| Crystal | Symmetry | Functional | Remark | Energy of mixing from Y4N3 and Y4O3 in the I4/mmm structure [meV/atom] |
|---|---|---|---|---|
| Y8O3N3 | C222 | optB88-vdW | doubtful: it includes the strain energy of another functional's geometry | -22.06 |